DFT results

[scalar-relativistic r2SCAN] an isolated pair of neutral S and Sc atoms, lowest electronic state found, relative to the separate atoms (remark: not checked against measurements): interaction energy (0.15 Å apart) = 11585.3 eV, interaction energy (0.2 Å apart) = 6646.1 eV, interaction energy (0.25 Å apart) = 4243.1 eV, interaction energy (0.3 Å apart) = 2886.8 eV, interaction energy (0.35 Å apart) = 1976.1 eV, interaction energy (0.4 Å apart) = 1395.0 eV
[scalar-relativistic LDA] free pair of neutral helium and platinum atoms, zero of energy at infinitely separated atoms, lowest electronic state obtained (remark: not checked against measurements): interaction energy (0.1 Å apart) = 9524.7 eV, interaction energy (0.125 Å apart) = 6491.1 eV, interaction energy (0.15 Å apart) = 4619.9 eV, interaction energy (0.2 Å apart) = 2554.0 eV, interaction energy (0.25 Å apart) = 1557.4 eV, interaction energy (0.3 Å apart) = 1021.6 eV
[scalar-relativistic ωB97M-V] free pair of neutral calcium and rhenium atoms, zero of energy at infinitely separated atoms, lowest electronic state obtained (remark: not checked against measurements): interaction energy (0.7 Å apart) = 634.6 eV, interaction energy (0.8 Å apart) = 375.2 eV, interaction energy (0.9 Å apart) = 226.9 eV
[scalar-relativistic CCSD(T)] an isolated pair of neutral C and N atoms, lowest electronic state found, relative to the separate atoms (remark: not checked against measurements): interaction energy (0.25 Å apart) = 661.5 eV, interaction energy (0.3 Å apart) = 445.0 eV, interaction energy (0.35 Å apart) = 315.5 eV, interaction energy (0.4 Å apart) = 233.3 eV, interaction energy (0.45 Å apart) = 176.3 eV, interaction energy (0.5 Å apart) = 131.0 eV
[scalar-relativistic LDA] free pair of neutral gallium and antimony atoms, zero of energy at infinitely separated atoms, lowest electronic state obtained (remark: not checked against measurements): interaction energy (0.3 Å apart) = 9581.5 eV, interaction energy (0.35 Å apart) = 6439.9 eV, interaction energy (0.4 Å apart) = 4537.7 eV, interaction energy (0.45 Å apart) = 3218.3 eV, interaction energy (0.5 Å apart) = 2292.1 eV, interaction energy (0.6 Å apart) = 1255.4 eV
[scalar-relativistic LDA] free pair of neutral titanium and tungsten atoms, zero of energy at infinitely separated atoms, lowest electronic state obtained (remark: not checked against measurements): interaction energy (0.7 Å apart) = 632.8 eV, interaction energy (0.8 Å apart) = 359.5 eV, interaction energy (0.9 Å apart) = 206.9 eV
[scalar-relativistic r2SCAN] an isolated pair of neutral P and Hg atoms, lowest electronic state found, relative to the separate atoms (remark: not checked against measurements): interaction energy (1.2 Å apart) = 56.27 eV, interaction energy (1.3 Å apart) = 36.60 eV, interaction energy (1.4 Å apart) = 23.81 eV, interaction energy (1.5 Å apart) = 15.38 eV, interaction energy (1.6 Å apart) = 9.788 eV, interaction energy (1.8 Å apart) = 3.723 eV
[scalar-relativistic MP2] free pair of neutral krypton and cadmium atoms, zero of energy at infinitely separated atoms, lowest electronic state obtained (remark: not checked against measurements): interaction energy (0.45 Å apart) = 3512.0 eV, interaction energy (0.5 Å apart) = 2532.7 eV, interaction energy (0.6 Å apart) = 1432.6 eV, interaction energy (0.7 Å apart) = 867.4 eV, interaction energy (0.8 Å apart) = 533.3 eV, interaction energy (0.9 Å apart) = 326.8 eV
[scalar-relativistic PBE0] free pair of neutral nickel and ruthenium atoms, zero of energy at infinitely separated atoms, lowest electronic state obtained (remark: not checked against measurements): interaction energy (0.7 Å apart) = 549.8 eV, interaction energy (0.8 Å apart) = 311.6 eV, interaction energy (0.9 Å apart) = 183.7 eV, interaction energy (1 Å apart) = 110.5 eV, interaction energy (1.1 Å apart) = 66.56 eV, interaction energy (1.2 Å apart) = 39.81 eV
[scalar-relativistic ωB97M-V] free pair of neutral nitrogen and tellurium atoms, zero of energy at infinitely separated atoms, lowest electronic state obtained (remark: not checked against measurements): interaction energy (0.15 Å apart) = 11834.7 eV, interaction energy (0.2 Å apart) = 6849.2 eV, interaction energy (0.25 Å apart) = 4239.0 eV, interaction energy (0.3 Å apart) = 2787.1 eV, interaction energy (0.35 Å apart) = 1938.1 eV, interaction energy (0.4 Å apart) = 1403.5 eV
[scalar-relativistic r2SCAN] free pair of neutral xenon and tungsten atoms, zero of energy at infinitely separated atoms, lowest electronic state obtained (remark: not checked against measurements): interaction energy (0.4 Å apart) = 8534.9 eV, interaction energy (0.45 Å apart) = 5908.7 eV, interaction energy (0.5 Å apart) = 4231.0 eV, interaction energy (0.6 Å apart) = 2329.7 eV, interaction energy (0.7 Å apart) = 1341.1 eV, interaction energy (0.8 Å apart) = 798.4 eV
[scalar-relativistic CCSD(T)] free pair of neutral carbon and platinum atoms, zero of energy at infinitely separated atoms, lowest electronic state obtained (remark: not checked against measurements; lacks spin-orbit coupling, which matters here): interaction energy (0.8 Å apart) = 126.2 eV, interaction energy (0.9 Å apart) = 69.68 eV, interaction energy (1 Å apart) = 37.27 eV, interaction energy (1.1 Å apart) = 18.22 eV, interaction energy (1.2 Å apart) = 6.864 eV, interaction energy (1.3 Å apart) = 0.137 eV
[scalar-relativistic Hartree-Fock] an isolated pair of neutral Mg and W atoms, lowest electronic state found, relative to the separate atoms (remark: not checked against measurements): interaction energy (0.25 Å apart) = 8439.9 eV, interaction energy (0.3 Å apart) = 5357.1 eV, interaction energy (0.35 Å apart) = 3570.6 eV, interaction energy (0.4 Å apart) = 2482.8 eV, interaction energy (0.45 Å apart) = 1777.1 eV, interaction energy (0.5 Å apart) = 1291.1 eV
[scalar-relativistic CCSD(T)] free pair of neutral magnesium and technetium atoms, zero of energy at infinitely separated atoms, lowest electronic state obtained (remark: not checked against measurements; less sure, as one determinant describes the pair poorly): interaction energy (0.7 Å apart) = 341.0 eV, interaction energy (0.9 Å apart) = 144.2 eV
[scalar-relativistic ωB97M-V] free pair of neutral sodium and scandium atoms, zero of energy at infinitely separated atoms, lowest electronic state obtained (remark: not checked against measurements): interaction energy (2.6 Å apart) = 0.322 eV, interaction energy (2.8 Å apart) = 0.035 eV
[scalar-relativistic r2SCAN] free pair of neutral sulfur and zinc atoms, zero of energy at infinitely separated atoms, lowest electronic state obtained (remark: not checked against measurements): interaction energy (1.1 Å apart) = 40.24 eV, interaction energy (1.2 Å apart) = 25.38 eV, interaction energy (1.3 Å apart) = 15.47 eV, interaction energy (1.4 Å apart) = 8.858 eV, interaction energy (1.5 Å apart) = 4.505 eV, interaction energy (1.6 Å apart) = 1.722 eV
[scalar-relativistic Hartree-Fock] an isolated pair of neutral Fe and Ir atoms, lowest electronic state found, relative to the separate atoms (remark: not checked against measurements): interaction energy (0.3 Å apart) = 10928.0 eV, interaction energy (0.35 Å apart) = 7230.6 eV, interaction energy (0.4 Å apart) = 4888.0 eV, interaction energy (0.45 Å apart) = 3416.7 eV, interaction energy (0.5 Å apart) = 2455.7 eV, interaction energy (0.6 Å apart) = 1327.0 eV
[scalar-relativistic LDA] free pair of neutral rhodium and lanthanum atoms, zero of energy at infinitely separated atoms, lowest electronic state obtained (remark: not checked against measurements): interaction energy (1.4 Å apart) = 26.56 eV, interaction energy (1.5 Å apart) = 12.17 eV, interaction energy (1.6 Å apart) = 3.200 eV, interaction energy (1.8 Å apart) = -5.530 eV, interaction energy (2 Å apart) = -8.161 eV
[scalar-relativistic ωB97M-V] free pair of neutral oxygen and rhodium atoms, zero of energy at infinitely separated atoms, lowest electronic state obtained (remark: not checked against measurements): interaction energy (0.15 Å apart) = 11751.7 eV, interaction energy (0.2 Å apart) = 6863.9 eV, interaction energy (0.25 Å apart) = 4276.3 eV, interaction energy (0.3 Å apart) = 2783.8 eV, interaction energy (0.35 Å apart) = 1893.2 eV, interaction energy (0.4 Å apart) = 1340.4 eV
[scalar-relativistic r2SCAN] free pair of neutral zirconium and tantalum atoms, zero of energy at infinitely separated atoms, lowest electronic state obtained (remark: not checked against measurements; r2SCAN's free Zr atom has a configuration that isn't the lowest in CCSD(T); lacks spin-orbit coupling, which matters here): interaction energy (1.1 Å apart) = 132.8 eV, interaction energy (1.2 Å apart) = 81.98 eV, interaction energy (1.3 Å apart) = 49.81 eV, interaction energy (1.4 Å apart) = 29.28 eV, interaction energy (1.5 Å apart) = 16.29 eV, interaction energy (1.6 Å apart) = 8.236 eV
[scalar-relativistic PBE0] an isolated pair of neutral Li and C atoms, lowest electronic state found, relative to the separate atoms (remark: not checked against measurements): interaction energy (0.05 Å apart) = 3906.7 eV, interaction energy (0.07 Å apart) = 2527.8 eV, interaction energy (0.1 Å apart) = 1549.8 eV, interaction energy (0.125 Å apart) = 1121.0 eV, interaction energy (0.15 Å apart) = 848.0 eV, interaction energy (0.2 Å apart) = 523.7 eV
[scalar-relativistic PBE0] free pair of neutral chromium and arsenic atoms, zero of energy at infinitely separated atoms, lowest electronic state obtained (remark: not checked against measurements): interaction energy (0.6 Å apart) = 711.4 eV, interaction energy (0.7 Å apart) = 428.7 eV, interaction energy (0.8 Å apart) = 268.0 eV, interaction energy (0.9 Å apart) = 168.2 eV, interaction energy (1 Å apart) = 106.0 eV, interaction energy (1.1 Å apart) = 67.40 eV
[scalar-relativistic MP2] free pair of neutral magnesium and iodine atoms, zero of energy at infinitely separated atoms, lowest electronic state obtained (remark: not checked against measurements): interaction energy (0.5 Å apart) = 1216.3 eV, interaction energy (0.6 Å apart) = 718.4 eV, interaction energy (0.7 Å apart) = 447.2 eV, interaction energy (0.8 Å apart) = 276.3 eV, interaction energy (0.9 Å apart) = 172.9 eV, interaction energy (1 Å apart) = 111.6 eV
[scalar-relativistic r2SCAN] neutral Cs atom interacting with a second neutral Cs atom in vacuum, zero of energy at infinitely separated atoms, lowest electronic state obtained (remark: not checked against measurements): interaction energy (0.35 Å apart) = 10642.8 eV, interaction energy (0.4 Å apart) = 7373.2 eV, interaction energy (0.45 Å apart) = 5277.4 eV, interaction energy (0.5 Å apart) = 3842.0 eV, interaction energy (0.6 Å apart) = 2113.4 eV, interaction energy (0.7 Å apart) = 1291.7 eV